DFT results

OH-terminated amorphous SiO2 (4.1 OH nm⁻²), NH3 adsorbed on a full inhibitor layer of bis(dimethylamino)dimethylsilane (bound by SiMe2(NMe2)2 + H* → SiC4H12N* + C2H7N; 2.1 per nm²), 10 Pa gas pressure, 1.45 nm² cell
functional: transition-state theory on optB88-vdW//r²SCAN+rVV10
remark: r2SCAN+rVV10 missed its lab check on layers' densities and losses; one patch of a glass that a learned potential made; the slab has a lower form
log10 of the equilibrium fractional coverage by the intact molecule, ignoring reactions (250 °C): -8.2